{"formula": "B4 zinc monoxide", "case": "complex of Zn-site Cu and Zn-site Al (Cu_{Zn}–Al_{Zn}), Cs-symmetric defect, net charge +1", "xc": "HSE06 at r2SCAN's lattice", "average Al–O bond length over 4 bonds to the defect Al [angstrom]": 1.787}